{"compound": "Ag16ScGa7B8Se32(1 1 0) surface", "space_group": "I-4, tetragonal", "method": "r²SCAN", "surface energy [J/m2]": 0.29}